Computed values

1. CdMg3S3Se [Pmm2]: PET-OMAD-S (machine-learned potential) frequency of the lowest Γ-point optical mode (negative values denote imaginary frequencies) 51.41 cm-1
2. MgO7Si2Sn [C2]: r2SCAN meta-GGA me* 0.46 m0